Simulation summary

At the r2SCAN on HSE06 geometries level, W at an interstitial site (W_i) in wurtzite GaN (charge +2, spin 1, about Cs symmetry, nucleus: Ga with 4 N at 1.93 to 2.00 Å, 4.54 Å from the atom with the most spin) shows a quadrupole coupling eQVzz/h of ⁶⁹Ga of 17.1 MHz and a net spin on the atom (in its Voronoi cell) of 0.015 electrons.
At the DD-PBE0 on HSE06 geometries level, a Pd-for-Ga substitution (Pd_Ga) in monoclinic Ga2O3 (charge -1, spin 1, on the Ga site with 6 O at a mean 2.00 Å, about Cs symmetry, nucleus: Ga with 6 O at 1.89 to 2.09 Å, 3.06 Å from the atom with the most spin, mean of 2 alike) shows a quadrupole coupling eQVzz/h of ⁶⁹Ga of -7.81 MHz and a net spin on the atom (in its Voronoi cell) of -0.001 electrons.